amorphous (TiO2)0.85(WO3)0.08(ZrO2)0.07 by r²SCAN+rVV10 (remark: a learned potential made the glass; this method failed its lab check; its conductivities tend to be low) => thermal conductivity at 600 K from Allen-Feldman theory 1.31 W/(m·K)
amorphous Ge24As10Te42Se24 by r²SCAN+rVV10 (remark: a learned potential made the glass; this method failed its lab check; its conductivities tend to be low) => thermal conductivity at 600 K from Allen-Feldman theory 0.129 W/(m·K)
amorphous Si0.75Ca0.25O1.317N0.289 by r²SCAN+rVV10 (remark: a learned potential made the glass; this method failed its lab check; its conductivities tend to be low) => thermal conductivity at 600 K from Allen-Feldman theory 1.06 W/(m·K)
amorphous Ge37As23Se40 by r²SCAN+rVV10 (remark: a learned potential made the glass; this method failed its lab check; its conductivities tend to be low) => thermal conductivity at 600 K from Allen-Feldman theory 0.193 W/(m·K)
amorphous Ge21As20S59 by r²SCAN+rVV10 (remark: a learned potential made the glass; this method failed its lab check; its conductivities tend to be low) => thermal conductivity at 100 K from Allen-Feldman theory 0.160 W/(m·K), thermal conductivity at 150 K from Allen-Feldman theory 0.179 W/(m·K), thermal conductivity at 200 K from Allen-Feldman theory 0.190 W/(m·K), thermal conductivity at 250 K from Allen-Feldman theory 0.197 W/(m·K), thermal conductivity at 400 K from Allen-Feldman theory 0.205 W/(m·K), thermal conductivity at 500 K from Allen-Feldman theory 0.207 W/(m·K)
amorphous (TiO2)0.743(Ga2O3)0.074(La2O3)0.069(HfO2)0.114 by r²SCAN+rVV10 (remark: a learned potential made the glass; this method failed its lab check; its conductivities tend to be low) => thermal conductivity at 100 K from Allen-Feldman theory 0.458 W/(m·K), thermal conductivity at 150 K from Allen-Feldman theory 0.666 W/(m·K), thermal conductivity at 200 K from Allen-Feldman theory 0.819 W/(m·K), thermal conductivity at 250 K from Allen-Feldman theory 0.929 W/(m·K), thermal conductivity at 400 K from Allen-Feldman theory 1.11 W/(m·K), thermal conductivity at 500 K from Allen-Feldman theory 1.16 W/(m·K)
amorphous (Ga2O3)0.351(GeO2)0.378(WO3)0.27 by r²SCAN+rVV10 (remark: a learned potential made the glass; the cells have voids; this method failed its lab check; its conductivities tend to be low) => thermal conductivity at 600 K from Allen-Feldman theory 0.643 W/(m·K)
amorphous (SnO2)0.8(ZnO)0.147(In2O3)0.053 by r²SCAN+rVV10 (remark: a learned potential made the glass; this method failed its lab check; its conductivities tend to be low) => thermal conductivity at 600 K from Allen-Feldman theory 0.959 W/(m·K)
amorphous Zn49Mg26Al18Ga7 oxide by r²SCAN+rVV10 (remark: a learned potential made the glass; this method failed its lab check; its conductivities tend to be low) => thermal conductivity at 600 K from Allen-Feldman theory 1.04 W/(m·K)
amorphous Ti62Nb23La10Zr5 oxide by r²SCAN+rVV10 (remark: a learned potential made the glass; this method failed its lab check; its conductivities tend to be low) => thermal conductivity at 100 K from Allen-Feldman theory 0.465 W/(m·K), thermal conductivity at 150 K from Allen-Feldman theory 0.666 W/(m·K), thermal conductivity at 200 K from Allen-Feldman theory 0.812 W/(m·K), thermal conductivity at 250 K from Allen-Feldman theory 0.917 W/(m·K), thermal conductivity at 400 K from Allen-Feldman theory 1.09 W/(m·K), thermal conductivity at 500 K from Allen-Feldman theory 1.14 W/(m·K)
amorphous Al25Hf12.5O62.5 (at.%) by r²SCAN+rVV10 (remark: a learned potential made the glass; this method failed its lab check; its conductivities tend to be low) => thermal conductivity at 600 K from Allen-Feldman theory 1.24 W/(m·K)
amorphous (Ta2O5)0.291(La2O3)0.283(HfO2)0.425 by r²SCAN+rVV10 (remark: a learned potential made the glass; this method failed its lab check; its conductivities tend to be low) => thermal conductivity at 600 K from Allen-Feldman theory 0.823 W/(m·K)
amorphous C57N19Si16B8 at 2.788 g/cm³ by r²SCAN+rVV10 (remark: a learned potential made the glass; the alloy has partly unmixed; this method failed its lab check; its conductivities tend to be low) => thermal conductivity at 100 K from Allen-Feldman theory 0.472 W/(m·K), thermal conductivity at 150 K from Allen-Feldman theory 0.816 W/(m·K), thermal conductivity at 200 K from Allen-Feldman theory 1.12 W/(m·K), thermal conductivity at 250 K from Allen-Feldman theory 1.37 W/(m·K), thermal conductivity at 400 K from Allen-Feldman theory 1.87 W/(m·K), thermal conductivity at 500 K from Allen-Feldman theory 2.05 W/(m·K)
amorphous (ZrO2)0.71(Nb2O5)0.161(Al2O3)0.129 by r²SCAN+rVV10 (remark: a learned potential made the glass; this method failed its lab check; its conductivities tend to be low) => thermal conductivity at 100 K from Allen-Feldman theory 0.468 W/(m·K), thermal conductivity at 150 K from Allen-Feldman theory 0.673 W/(m·K), thermal conductivity at 200 K from Allen-Feldman theory 0.823 W/(m·K), thermal conductivity at 250 K from Allen-Feldman theory 0.930 W/(m·K), thermal conductivity at 400 K from Allen-Feldman theory 1.10 W/(m·K), thermal conductivity at 500 K from Allen-Feldman theory 1.16 W/(m·K)
amorphous Si94Mg6 oxide by r²SCAN+rVV10 (remark: a learned potential made the glass; this method failed its lab check; its conductivities tend to be low) => thermal conductivity at 600 K from Allen-Feldman theory 1.10 W/(m·K)
amorphous (SiO2)0.56(MgO)0.44 by r²SCAN+rVV10 (remark: a learned potential made the glass; this method failed its lab check; its conductivities tend to be low) => thermal conductivity at 600 K from Allen-Feldman theory 1.27 W/(m·K)
amorphous (SiO2)0.61(SrO)0.39 by r²SCAN+rVV10 (remark: a learned potential made the glass; this method failed its lab check; its conductivities tend to be low) => thermal conductivity at 600 K from Allen-Feldman theory 0.706 W/(m·K)
amorphous (Al2O3)0.486(B2O3)0.239(Na2O)0.11(SiO2)0.165 by r²SCAN+rVV10 (remark: a learned potential made the glass; this method failed its lab check; its conductivities tend to be low) => thermal conductivity at 600 K from Allen-Feldman theory 1.10 W/(m·K)
amorphous As27Se73 by r²SCAN+rVV10 (remark: a learned potential made the glass; this method failed its lab check; its conductivities tend to be low) => thermal conductivity at 100 K from Allen-Feldman theory 0.130 W/(m·K), thermal conductivity at 150 K from Allen-Feldman theory 0.137 W/(m·K), thermal conductivity at 200 K from Allen-Feldman theory 0.140 W/(m·K), thermal conductivity at 250 K from Allen-Feldman theory 0.142 W/(m·K), thermal conductivity at 400 K from Allen-Feldman theory 0.144 W/(m·K), thermal conductivity at 500 K from Allen-Feldman theory 0.144 W/(m·K)
amorphous (ZrO2)0.86(HfO2)0.14 by r²SCAN+rVV10 (remark: a learned potential made the glass; this method failed its lab check; its conductivities tend to be low) => thermal conductivity at 600 K from Allen-Feldman theory 1.17 W/(m·K)
amorphous In38Ga35Sn27 oxide by r²SCAN+rVV10 (remark: a learned potential made the glass; this method failed its lab check; its conductivities tend to be low) => thermal conductivity at 600 K from Allen-Feldman theory 0.920 W/(m·K)
amorphous (SiO2)0.682(Nb2O5)0.176(ZrO2)0.082(TiO2)0.059 by r²SCAN+rVV10 (remark: a learned potential made the glass; this method failed its lab check; its conductivities tend to be low) => thermal conductivity at 600 K from Allen-Feldman theory 0.903 W/(m·K)
amorphous (ZrO2)0.758(Al2O3)0.242 by r²SCAN+rVV10 (remark: a learned potential made the glass; this method failed its lab check; its conductivities tend to be low) => thermal conductivity at 600 K from Allen-Feldman theory 1.30 W/(m·K)
amorphous P12Se88 by r²SCAN+rVV10 (remark: a learned potential made the glass; this method failed its lab check; its conductivities tend to be low) => thermal conductivity at 600 K from Allen-Feldman theory 0.128 W/(m·K)